## AgGa₃Sn in P2₁/m
r2SCAN meta-GGA results
R(450 nm): 77 %
R(550 nm): 78 %
R(633 nm): 80 %
R(650 nm): 81 %

## Fr₂AgScBr₆ in Fm-3m
r²SCAN+rVV10 results
bulk modulus B: 30 GPa